Computed values

compound, case, theory, remark, solution energy E_sol referenced to C-type Gd2O3 and monoclinic ZrO2 [eV per Gd], "Δ(E_vac,near − E_vac,far) on doping (faces near to and far from the dopants) [eV]"
a free-standing (100) film of 6 cation layers cut from polar orthorhombic (Pca21) ZrO2, "polar axis c, 1×2 cell, bare, doped with 2 Gd for Zr and 1 O vacancy per 51 Å² cell, dopants in the second cation layer", r2SCAN on r2SCAN+rVV10 geometries, not checked against measurements; the doped film is only metastable, 0.559, -0.40